Calculated properties

## BaMg2Zn2 intermetallic [C2/m, no. 12]
MACE-MPA-0 (machine-learned potential) results
remark: without LO-TO splitting
maximum zone-center phonon frequency (no LO-TO splitting): 212 cm-1

## ordered In0.2Ga0.8P0.8Sb0.2 [R3m, no. 160], applied [11-20]–[1-100] shear of +6.75%
PET-MAD-S 1.6 (machine-learned potential) results
remark: without LO-TO splitting
maximum zone-center phonon frequency (no LO-TO splitting): 382 cm-1

## MnP-type platinum monosilicide, +3% biaxial strain parallel to (100)
r²SCAN results
remark: without LO-TO splitting
maximum zone-center phonon frequency (no LO-TO splitting): 394 cm-1

## YSc2AlN4 [R-3m], -0.8% biaxial strain in the (10-10) plane
PET-OMat-S (machine-learned potential) results
remark: without LO-TO splitting
maximum zone-center phonon frequency (no LO-TO splitting): 654 cm-1

## BrF2Li [P6_3/mmc, no. 194]
GGA-PBEsol results
remark: without LO-TO splitting
maximum zone-center phonon frequency (no LO-TO splitting): 527 cm-1

## BGa3P4 [R3m, no. 160]
BEEF-vdW results
remark: without LO-TO splitting
maximum zone-center phonon frequency (no LO-TO splitting): 708 cm-1

## Cu2YGaSe4 (copper yttrium gallium selenide) [I-42m, no. 121], same cell size and shape as Cu2InGaSe4
MACE-MPA-0+D3(BJ) (machine-learned potential) results
remark: without LO-TO splitting
maximum zone-center phonon frequency (no LO-TO splitting): 254 cm-1

## Pt2Cu3 intermetallic [R-3m, no. 166], +2.4% biaxial strain parallel to (0001), zero out-of-plane strain
MEAM (force field) results
remark: without LO-TO splitting
maximum zone-center phonon frequency (no LO-TO splitting): 168 cm-1